Simulation summary

Calculations on NbSb3(PO4)6 in R3 with r²SCAN (remark: signs depend on the cell's orientation) yield a second-order non-linear optical coefficient d33 of -1.62 pm/V, a second-order non-linear optical coefficient d31 of 0.71 pm/V, a second-order non-linear optical coefficient d22 of 0.56 pm/V and a second-order non-linear optical coefficient d11 of -0.10 pm/V.